crystal & symmetry & system & functional & remark & result \\
\hline
clean (111) facet of Cu & - & reaction [C4H9S]* + Ta(NMe2)5 → NMe2* + [C4H9S]Ta(NMe2)4 (Ta(NMe2)5 = pentakis(dimethylamido)tantalum) at a full inhibitor layer of butanethiol (bound by BuSH → C4H9S* + ½ H2; 6.1 per nm²), surface cell area 1.48 nm² & r²SCAN+rVV10 & not checked against measurements; a surface atom is drawn up, over an unknown barrier; an inhibitor lifts off the surface, over an unknown barrier; includes a rearrangement of the surface; the top may be a constrained point on the way into the layer & ΔE‡ relative to the separated reactants 2.95 eV \\
gas-phase dissociative electron attachment e⁻ + GeMe3(OPh) → GeMe3 + OPh⁻ & - & - & B2GP-PLYP-D3(BJ)//ωB97X-D3(BJ) & not checked against measurements & 0 K thermochemical limit for the reaction 1.21 eV \\
HF on unpassivated, bare W(110) & - & non-dissociative adsorption, θ = 0.88 nm⁻² & rev-vdW-DF2 & at best metastable, as a reacted form is lower in r2SCAN+rVV10 & shortest adsorbate–surface F–W distance 2.44 angstrom \\
gaseous HfBr & - & name: hafnium monobromide & ωB97M-V//ωB97X-D3(BJ) & not checked against measurements; includes a large, rough spin-orbit shift; spin-contaminated & vertical ionization potential 7.06 eV; IE_ad 6.93 eV \\
coherent epitaxial Fe film on Ta(110) & - & - & rev-vdW-DF2 & the same calculation in r2SCAN+rVV10 missed its lab check on wetting & wetting energy per atom for monolayer 1 (relative to unstrained bulk metal, negative if wetting is favorable) 0.14 eV; layer-resolved formation energy per atom, ML 2, relative to unstrained bulk metal 0.22 eV; layer-resolved formation energy per atom, ML 3, relative to unstrained bulk metal 0.41 eV; formation energy of the first monolayer per unit area, from the bulk metal and the bare substrate 0.28 J m-2; E_b(1 ML) = (E_slab + N E_atom − E_ML/slab)/N 4.90 eV; energy cost per atom of placing the first monolayer in the second layer, with the substrate's top layer above it 0.06 eV \\
SiCl–ScSi(010) adsorption system (scandium/silicon surface termination, Miller indices in the c < a < b setting) & - & - & rev-vdW-DF2 & a bond is so stretched that an adsorbate may be little more than its pieces & nearest-neighbour distance from adsorbate Si to surface Si 2.34 angstrom; shortest Si-Sc distance (adsorbate Si, surface Sc) 2.71 angstrom; shortest Cl-Sc distance (adsorbate Cl, surface Sc) 2.71 angstrom \\
bare RuAl(110) & - & C atom (bonded to 3 C, and to Ru of the surface) of intact adsorbed Pt(MeCp)Me3, coverage 1.00 per nm² & PBEsol ΔSCF on r²SCAN+rVV10 geometries & not checked against measurements; partly dissociated, with a bond stretched by over 18%; at best metastable, as a reacted form is lower & core-level C 1s binding-energy shift (relative to C bonded to 3 C and Pt in gaseous Pt(MeCp)Me3, after adding the adsorbate-free surface's work function) -1.52 eV \\
silicon & - & point defect Au_{Si}, +1 charge state, excluding phonon scattering by free carriers & r²SCAN + T-matrix and Boltzmann transport & this method missed its lab check on dopants that give free carriers; rough, as its electronic state depends on the k-points; rough, as an atom is too loosely held to be harmonic; sensitive to a small gap between the defect's levels & defect concentration for a 10% reduction in lattice thermal conductivity at 300 K 1.1e+17 cm^-3; defect concentration for a 50% reduction in lattice thermal conductivity at 300 K 8.8e+18 cm^-3 \\
Ti substituting for Al at the Σ5 (210)[001] symmetric tilt grain boundary in L12 Al3Sc & - & solute concentration per unit boundary area: 0.89 nm⁻² & r²SCAN + Landauer transport & this method missed its lab check on pure metals' clean boundaries; what a magnetic solute adds depends strongly on the functional; the functionals differ on the solute's moment; may not be converged & increase in resistance-area product over the clean boundary 0.37 fΩ m²; resistance-area product 1.91 fΩ m²; 1 − T̄ (T̄ = mean electron transmission probability) 52.3 %; area-normalised Landauer conductance, G/A 0.2746 ×10¹⁵ S/m² \\
β-Ga2O3 (C2/m) containing Zr_Ga defects at 9.5×10²⁰ cm⁻³ (2.5% of all Ga sites) & - & ordered neutral dopants, site CN = 6 (O neighbors), undoped-host lattice (r2SCAN), w/o SOC & LAK on r²SCAN geometries & not checked against measurements & Fermi level position above the CBM (pristine host, same electron density, compensating jellium) 1.026 eV \\
a bilayer of α-In2Se3 (fourfold side down) on α-In2Se3 (fourfold side up) in AcBbA BcCaB stacking & - & under a vertical pressure of 1 GPa, sites lettered from the bottom, anions in capitals & DFT (LDA) & not checked against measurements; a layer's own planes slip at some shifts, so it may keep its form only by symmetry & energy of the valence band top measured from the vacuum level above -6.500 eV; CBM energy referenced to the top-surface vacuum level -6.018 eV \\
gas-phase dissociation HfF2(NMe2)2⁺ → HfF(NMe2)2⁺ + F & - & - & ωB97M-V//ωB97X-D3(BJ) & not checked against measurements & fragmentation energy at 0 K 5.20 eV \\
the reaction CH2C(C)O* + O* → CHC(C)O* + OH* on Rh(211) & - & - & optB88-vdW//rev-vdW-DF2 & not checked against measurements & ΔE of reaction with adsorbates at infinite separation -0.01 eV \\
amorphous SiO2 with 4.1 OH per nm² & - & MoCl5 adsorbed on a full inhibitor layer of butyl(dimethylamino)dimethylsilane (bound by SiMe2(nBu)(NMe2) + H* → SiC6H15* + C2H7N; 2.1 per nm²), 1.45 nm² cell & r²SCAN+rVV10 & not checked against measurements; one patch of a glass that a learned potential made; the slab has a lower form & ΔE_ads for the molecularly adsorbed state (negative = stable) -0.67 eV \\
hydroxylated ZrO2(-111) in the monoclinic phase, with 4.5 bridging OH/nm² & - & MoO2Cl2 adsorbed on a full inhibitor layer of ethanol (bound by EtOH + OH* → C2H5O* + H2O; 4.5 per nm²), supercell area 1.33 nm², p_gas = 10 Pa & transition-state theory on HSE06-D3(BJ)//r²SCAN+rVV10 & not checked against measurements; with estimated vibrations & base-10 logarithm of the equilibrium fractional coverage of the intact adsorbate at 400 °C, without reactions -0.1 \\
bare amorphous HfO2 & - & etch step SOCl2(g) → Cl (on 1 Hf) + SOCl (on 1 Hf and 1 O) (SOCl2 breaking its S-Cl bond), 1.19 nm² cell & r²SCAN+rVV10 & one patch of a glass that a learned potential made & Bader charge of the reacting Hf atom in the activated complex 2.66 e; Bader charge of the reacting O atom in the activated complex -1.22 e; Bader charge of the reacting S atom in the activated complex 1.84 e; Bader charge of the reacting Cl atom in the activated complex -0.38 e \\
the reaction RuH* → Ru* + H* on Ru(0001) & - & - & r²SCAN+rVV10//rev-vdW-DF2 & this method puts whole depositions too far uphill & ΔE of reaction with adsorbates at infinite separation -0.24 eV \\
H-capped 4H-SiC(000-1) & - & neutral Sn atom on Si's site, cell area 0.98 nm² & r²SCAN+rVV10 & this method missed its lab check & segregation energy from the sixth atomic layer to the second atomic layer (negative if favourable) -0.18 eV; segregation energy from the sixth atomic layer to the fourth atomic layer (negative if favourable) 0.00 eV \\
wurtzite GaN doped with 50% Er on the cation sites & - & stress-free, Ga24Er24N48 SQS supercell, one configuration & DFT-PBEsol & not checked against measurements & piezoelectric coupling coefficient k_t^2 20.4 % \\
a-Si3N4 surface bearing 4.3 NH2 groups and 4.3 NH groups per nm² & - & reaction [C4H7O2]* + Ru(tmm)(CO)3 → [C4H7O2]Ru(tmm)(CO)2* + CO (Ru(tmm)(CO)3 = tricarbonyl(trimethylenemethane)ruthenium) at a full inhibitor layer of butanoic acid (bound by nPrCOOH + NH2* → C4H7O2* + NH3; 4.3 per nm²), less one molecule per cell,, surface cell area 1.16 nm² & ωB97M-V//r²SCAN+rVV10 & not checked against measurements; its edge-sharing tetrahedra may be unusually reactive; one patch of a glass that a learned potential made; the slab has a lower form & reaction energy to the adsorbed products, relative to the separated reactants 0.93 eV; reaction energy from the separated reactants to the separated products 1.01 eV \\
amorphous InGaZnO_x (In/Ga/Zn molar ratio 2/1/1) & - & In atom (bonded to 5 O; 3.30 Å from the defect) at interstitial H (charge -1; as H on metal; nearest metals Zn at 1.7 Å, Zn at 1.7 Å, In at 2.5 Å, Ga at 3.0 Å and Zn at 3.2 Å) & DFT-r2SCAN & such values missed their lab check, which had only other elements; a learned potential made the glass; usually not the lowest form at this charge & C_Q(¹¹⁵In) 279 MHz; η (EFG) 0.77 \\
dissociation of adsorbed CHC into adsorbed CH and adsorbed atomic carbon on the Si-terminated (111) surface of C54 TiSi2 & - & - & rev-vdW-DF2 & not checked against measurements; the surface itself rearranges & ΔE of reaction with adsorbates at infinite separation -0.26 eV \\
PH3 on Al/Co-terminated CoAl(110) & - & - & detailed balance with unit sticking on RPBE//rev-vdW-DF2 & the same calculation in rev-vdW-DF2 missed its lab check on binding energies & common logarithm of the desorption rate coefficient k_des in s⁻¹ at 200 °C 4.3; common logarithm of the desorption rate coefficient k_des in s⁻¹ at 300 °C 6.2; common logarithm of the desorption rate coefficient k_des in s⁻¹ at 400 °C 7.5 \\
IGZO & P2/m & point defect Hf_{Ga}, Ga and Zn ordered in rows, charge +1, atom: O with 1 Ga at 1.90 Å, 2 Zn at 2.04 Å and 1 Hf at 2.18 Å, 2.2 Å from the defect & HSE06 ΔSCF on r²SCAN geometries & such values missed their lab check & O 1s binding energy shift with respect to the corresponding site in the pristine bulk 0.85 eV; O 1s XPS chemical shift vs. the mean of all oxygen sites in the defect-free crystal 0.91 eV \\